tetragonal In2PN [P-4m2, no. 115], pressure: 2 GPa | PBE | lowest optical phonon frequency at Γ (imaginary shown as negative): 84.09 cm⁻¹
trigonal tellurium [P3121, no. 152], biaxial ε_∥ = +1.5%, (0001) plane | LDA | lowest optical phonon frequency at Γ (imaginary shown as negative): 80.90 cm⁻¹
trigonal NaLiCu2Te2 [P-3m1, no. 164] | PET-OMat-S (machine-learned potential) | lowest optical phonon frequency at Γ (imaginary shown as negative): 32.26 cm⁻¹
rhombohedral GaAlAsSb [R3m, no. 160], biaxial ε_∥ = +2%, (0001) plane | PET-MAD-S 1.6+D3(BJ) (machine-learned potential) | lowest optical phonon frequency at Γ (imaginary shown as negative): 59.28 cm⁻¹